We ran DFT (r2SCAN) on Ag4 Au1 Sn1 (C2, no. 5) (-3.6% uniaxial strain along [001]) and found that its longest Ag bond length in the first coordination shell is 3.011 Å and its average lateral strain is 1.539 %.
When As1 Cl1 Se1 (C2/m, no. 12) (at 2 GPa) is calculated with DFT (LDA) (remark: without LO-TO splitting), the ω_max(Γ) is 292 1/cm.